With DFT-r2SCAN, we obtain for a Sn_Al center in Ti2AgAl3 (#166) (1 in 12) a near-Fermi-level density of states (DOS, window half-width ≈ 0.4 eV) of 0.546 states/eV per atom, a spin polarization near E_F of -34.18 %, a total spin moment per cell of 6.393 μB and a largest atomic spin magnetic moment of 0.857 μB.

With DFT-HSE06, we obtain for Zr2PdAu (#123) a near-Fermi-level density of states (DOS, window half-width ≈ 0.4 eV) of 0.831 states/eV per atom.

Calculations on CrIr2Zn (P4/mmm) with vdW-DF3-opt2 yield a near-Fermi-level density of states (DOS, window half-width ≈ 0.4 eV) of 0.733 states/eV per atom.

Calculations on a Zn_As center in Cu3AsS4 (#215) (1 in 8) with DFT-HSE06 yield a near-Fermi-level density of states (DOS, window half-width ≈ 0.4 eV) of 0.275 states/eV per atom.

Calculations on Ag9Al2Sn (#123) with DFT-r2SCAN yield a near-Fermi-level density of states (DOS, window half-width ≈ 0.4 eV) of 0.282 states/eV per atom.

With LAK, we obtain for a N_C center in Ge2C (#119) (25% N) a near-Fermi-level density of states (DOS, window half-width ≈ 0.4 eV) of 0.139 states/eV per atom.

Calculations on a V_Pd^{×} center (4-fold site) in La2Pd3ZnGe4 (#115) (30-atom cell) with DFT-r2SCAN yield a near-Fermi-level density of states (DOS, window half-width ≈ 0.4 eV) of 0.397 states/eV per atom.

With r2SCAN+rVV10, we obtain for a V_Cu^{×} center (next to 8 Al, 5 Cu and 1 Mn) in MnCu3Al4 (#123) (32-atom cell) a near-Fermi-level density of states (DOS, window half-width ≈ 0.4 eV) of 0.269 states/eV per atom, a spin polarization near E_F of -11.63 %, a total spin moment per cell of 11.71 μB and a largest atomic spin magnetic moment of 3.164 μB.